DFT-r2SCAN run on Pt2Ga (Pmma) finished: nearest-neighbour bond length d(Pt–Ga) = 2.53 angstrom
DFT-r2SCAN run on La2MgPd4Ge3 (P-4m2) finished: nearest-neighbour bond length d(Pd–Ge) = 2.48 angstrom, nearest-neighbour bond length d(Mg–Pd) = 2.59 angstrom, nearest-neighbour bond length d(La–Ge) = 3.30 angstrom
DFT-r2SCAN run on Ca3PdPt6B2 (R-3m) finished: nearest-neighbour bond length d(Pt–B) = 2.17 angstrom, nearest-neighbour bond length d(Pd–Pt) = 2.78 angstrom, nearest-neighbour bond length d(Ca–Pt) = 3.13 angstrom, nearest-neighbour bond length d(Ca–Pd) = 3.22 angstrom
DFT-r2SCAN run on ScAuIn (P-62m) finished: nearest-neighbour bond length d(Au–In) = 2.78 angstrom, nearest-neighbour bond length d(Sc–Au) = 2.97 angstrom
DFT-r2SCAN run on NbCr4Sn (F-43m) finished: nearest-neighbour spacing d(Cr–Cr) = 2.45 angstrom, nearest-neighbour bond length d(Cr–Sn) = 2.87 angstrom, nearest-neighbour bond length d(Nb–Cr) = 2.87 angstrom
DFT-r2SCAN run on SrLaAgAu (Amm2) finished: nearest-neighbour bond length d(Ag–Au) = 3.04 angstrom, nearest-neighbour bond length d(La–Ag) = 3.20 angstrom, nearest-neighbour bond length d(Sr–Au) = 3.24 angstrom
DFT-r2SCAN run on RbNpF6 (R-3) finished: nearest-neighbour bond length d(Np–F) = 2.07 angstrom, nearest-neighbour bond length d(Rb–F) = 2.95 angstrom
DFT-r2SCAN run on K4Na2TeO6 (P21/c) finished: nearest-neighbour bond length d(Te–O) = 1.96 angstrom, nearest-neighbour bond length d(Na–O) = 2.23 angstrom, nearest-neighbour bond length d(K–O) = 2.65 angstrom